DFT results

crystal & space group & system & functional & remark & result \\
\hline
La$_2$YAl$_2$ & Immm, no. 71 & - & DFT-r2SCAN & - & 450 nm reflectance 55 %; 550 nm reflectance 56 %; 633 nm reflectance 57 %; 650 nm reflectance 58 % \\
Rh$_2$NiSn & I4/mmm, no. 139 & - & DFT-r2SCAN & - & logarithmic derivative of the magnetic moment with respect to volume 0.96; incompressibility K 204 GPa \\
BaGaO(BO$_3$) & Pccn, no. 56 & - & DFT-r2SCAN & - & compression modulus 68 GPa \\
La$_3$In$_4$Ga$_2$ & C2/m, no. 12 & - & DFT-r2SCAN & - & plasma frequency 3.02 eV; Fermi velocity v$_F$ (rms) 4.28 ×10⁵ m/s; ρ·λ 24.4 ×10⁻¹⁶ Ω m²; minimum plasma energy ħω_p 2.88 eV; maximum plasma energy ħω_p 3.20 eV; ρ × λ (best axis) 21.8 ×10⁻¹⁶ Ω m² \\
BaAu$_5$Ga$_2$ & Immm, no. 71 & - & DFT-r2SCAN & - & 450 nm reflectance 60 %; 550 nm reflectance 70 %; 633 nm reflectance 68 %; 650 nm reflectance 68 % \\
CaMg5Sb4 & P-3m1 & - & r2SCAN+rVV10 & - & avg. Bader charge (Ca) 1.44 e; avg. Bader charge (Mg) 1.57 e; avg. Bader charge (Sb) -2.32 e \\
Ti$_4$NbCo$_5$ & P4/mmm, no. 123 & - & DFT-r2SCAN & - & Ti 3d orbital occupancy per atom 2.9; occupied Ti 3d band centre relative to E$_F$ -2.33 eV; Nb 4d orbital occupancy per atom 4.4; occupied Nb 4d band centre relative to E$_F$ -2.49 eV; Co 3d orbital occupancy per atom 7.7; occupied Co 3d band centre relative to E$_F$ -2.65 eV \\
Y$_4$RuPd$_2$ & R$\bar{3}$m, no. 166 & - & DFT-r2SCAN & metallic, and in good metals electrons carry most of the heat & Pugh ratio (K/G) 2.30; speed of longitudinal sound waves 4.28 km s⁻¹; sound velocity v$_T$ (shear mode) 2.25 km s⁻¹; average sound speed v$_{avg}$ 2.51 km s⁻¹; characteristic Debye temperature Θ 261 K; κ$_{min}$ 0.60 W/(m K) \\
Zr$_2$RhAu$_6$ & C2/m, no. 12 & - & DFT-r2SCAN & - & zirconium electric field gradient (V$_{zz}$) -1.88 ×10²¹ V/m²; asymmetry parameter η of the Zr EFG tensor 0.03; unsigned quadrupole coupling constant (QCC) of Zr 8.00 MHz; highest Zr NQR frequency 2.40 MHz; rhodium electric field gradient (V$_{zz}$) -11.7 ×10²¹ V/m²; asymmetry parameter η of the Rh EFG tensor 0.48 \\
Pd$_5$Si & Cmcm, no. 63 & - & DFT-r2SCAN & - & interband imaginary permittivity ε″ at 0.5 eV 99; interband imaginary permittivity ε″ at 0.75 eV 55; interband imaginary permittivity ε″ at 1 eV 43; interband imaginary permittivity ε″ at 1.25 eV 33; interband imaginary permittivity ε″ at 1.5 eV 25; interband imaginary permittivity ε″ at 2 eV 18 \\
GdPt$_2$AlSi & P4/nmm, no. 129 & - & DFT-r2SCAN & - & volume 18 Å³ per atom \\
CuSe3O9 & Cc & - & r2SCAN+U & - & volume magnetization μ$_{0M}$ 0.058 T \\
Y$_2$Rh$_5$GaB$_2$ & P4/mbm, no. 127 & - & DFT-r2SCAN & - & mean atoms-in-molecules (AIM) basin volume for Y 12.8 Å³; mean atoms-in-molecules (AIM) basin volume for Rh 17.2 Å³; mean atoms-in-molecules (AIM) basin volume for Ga 13.7 Å³; mean atoms-in-molecules (AIM) basin volume for B 8.0 Å³ \\
EuSn$_3$ & Pm$\bar{3}$m, no. 221 & 151Eu Mössbauer spectroscopy & DFT-r2SCAN & - & δ(Eu) relative to EuF$_3$ -9.2 mm/s; eQV_zz(Eu) -0.16 mm/s \\
AlGePo & R$\bar{3}$m, no. 166 & - & r2SCAN+rVV10 & - & m$_e$* (DOS) 0.064 m_e; effective density of states for electrons at T = 300 K 4.1e+17 per cm³; energy offset of the second conduction band from the first 0.93 eV; hole effective mass 0.22 m_e; valence-band density-of-states effective mass 0.38 m_e; valence band effective density of states N$_v$ at 300 K 5.8e+18 per cm³ \\
KLiVF$_6$ & C2, no. 5 & - & DFT-HSE06 & - & computed E$_{gap}$ 3.4 eV \\